[ωB97M-V/SMD//B3LYP-D4] aqueous-phase intermediate in Si-Si bond oxidation of cluster SiF3-SiH3 (silicon model) with H2SO5, 3 further explicit waters, etchant at 1 mol/L, its parts already together, multistep oxidation; at this point: adduct: Wiberg bond index of the Si–Si bond to the leaving group = 0.86, IAO charge on the central Si atom = 1.65 e, leaving Si atom charge (IAO) = 0.29 e, Wiberg bond index of the newly formed Si–O bond = 0.46
[ωB97M-V/SMD//B3LYP-D4] first transition state in the aqueous cleavage of the Si-Si bond of Si(OH)3-SiH2BH3⁻ (a cluster model of boron-doped silicon) by OH⁻, 3 further explicit waters, etchant at 1 mol/L, associative path; at this point: Si-O forms (remark: continuum solvation is poor at so high a charge): Wiberg bond index of the Si–Si bond to the leaving group = 0.90, IAO charge on the central Si atom = 1.49 e, leaving Si atom charge (IAO) = 0.23 e, WBI of the forming Si–O bond = 0.21
[ωB97M-V/SMD//B3LYP-D4] the second transition state in the aqueous cleavage of the Si-Si bond of Si(OH)2-Si on an edge of a ten-atom cage cut from silicon and capped with H, as on a (100) face (a cluster model of silicon) by NH2O⁻, 3 further explicit waters, etchant at 1 mol/L, associative path; at this point: Si-Si breaks: Wiberg bond index of the Si–Si bond to the leaving group = 0.29, IAO charge on the central Si atom = 1.41 e, leaving Si atom charge (IAO) = -0.39 e
[ωB97M-V/SMD//B3LYP-D4] the third transition state in the aqueous oxidation of the Si-Si bond of SiH2(OH)-SiH3 (a cluster model of silicon) by H2O2 with HCl, 3 further explicit waters, etchant at 1 mol/L, its parts already together, multistep oxidation; at this point: 2 Si-O bonds form, Si-Si breaks, O-O breaks and H transfer: Wiberg bond index of the Si–Si bond to the leaving group = 0.70, IAO charge on the central Si atom = 0.95 e, leaving Si atom charge (IAO) = 0.40 e, WBI of the forming Si–O bond = 0.07
[ωB97M-V/SMD//B3LYP-D4] third first-order saddle point for HF2⁻-induced rupture of the Si-Si bond in a SiF3-SiH2SiH3 cluster representing silicon, in aqueous solution, 3 further explicit waters, etchant at 1 mol/L, associative path; at this point: Si-Si breaks and H transfer: Wiberg bond index of the Si–Si bond to the leaving group = 0.20, IAO charge on the central Si atom = 2.01 e, leaving Si atom charge (IAO) = -0.30 e
[ωB97M-V/SMD//B3LYP-D4] intermediate in the aqueous oxidation of the Si-Si bond of SiH(SiH3)F-SiH3 (a cluster model of silicon) by H2O2 with F⁻, 3 further explicit waters, etchant at 1 mol/L, its parts already together, multistep oxidation; at this point: adduct: Wiberg bond index of the Si–Si bond to the leaving group = 0.94, IAO charge on the central Si atom = 0.75 e, leaving Si atom charge (IAO) = 0.33 e, Wiberg bond index of the newly formed Si–O bond = 0.37
[ωB97M-V/SMD//B3LYP-D4] first intermediate (INT1) of the F⁻-induced Si-Si bond cleavage in SiH2(SiH3)-SiH3 (silicon cluster model) in water, 2 further explicit waters, etchant at 1 mol/L, associative path; at this point: adduct: Wiberg bond index of the Si–Si bond to the leaving group = 0.98, IAO charge on the central Si atom = 0.41 e, leaving Si atom charge (IAO) = 0.35 e, Wiberg bond index of the newly formed Si–F bond = 0.25
[ωB97M-V/SMD//B3LYP-D4] first intermediate in the aqueous cleavage of the Si-Si bond of Si(OH)-Si at a corner of a ten-atom cage cut from silicon and capped with H, as on a (111) face (a cluster model of silicon) by water (helped by H3PO4), 3 further explicit waters, etchant at 1 mol/L, associative path; at this point: adduct: Wiberg bond index of the Si–Si bond to the leaving group = 0.42, IAO charge on the central Si atom = 0.91 e, leaving Si atom charge (IAO) = -0.18 e
[ωB97M-V/SMD//B3LYP-D4] the first transition state in the aqueous cleavage of the Si-Si bond of SiH(OSiH3)2-SiH3 (a cluster model of silicon's native oxide) by NH2O⁻, 3 further explicit waters, etchant at 1 mol/L, associative path; at this point: Si-O forms and H transfer: Wiberg bond index of the Si–Si bond to the leaving group = 0.92, IAO charge on the central Si atom = 1.18 e, leaving Si atom charge (IAO) = 0.32 e, WBI of the forming Si–O bond = 0.21
[ωB97M-V/SMD//B3LYP-D4] the intermediate in the aqueous cleavage of the Si-Si bond of SiF3-Si(SiH3)(GeH3)2 (a cluster model of SiGe) by water, 3 further explicit waters, in pure water, associative path; at this point: adduct: Wiberg bond index of the Si–Si bond to the leaving group = 0.85, IAO charge on the central Si atom = 1.69 e, leaving Si atom charge (IAO) = -0.19 e, Wiberg bond index of the newly formed Si–O bond = 0.66
[ωB97M-V/SMD//B3LYP-D4] the first transition state in the aqueous oxidation of the Si-Si bond of Si(SiH3)2F-SiH3 (a cluster model of silicon) by H2O2 with F⁻, 3 further explicit waters, etchant at 1 mol/L, its parts already together, multistep oxidation; at this point: Si-O forms and H transfer: Wiberg bond index of the Si–Si bond to the leaving group = 0.95, IAO charge on the central Si atom = 0.55 e, leaving Si atom charge (IAO) = 0.37 e, WBI of the forming Si–O bond = 0.27
[ωB97M-V/SMD//B3LYP-D4] the first intermediate in the aqueous oxidation of the Si-Si bond of SiF3-SiH2SiH3 (a cluster model of silicon) by HO2⁻, 3 further explicit waters, etchant at 1 mol/L, multistep oxidation; at this point: adduct: Wiberg bond index of the Si–Si bond to the leaving group = 0.87, IAO charge on the central Si atom = 1.66 e, leaving Si atom charge (IAO) = 0.09 e, Wiberg bond index of the newly formed Si–O bond = 0.70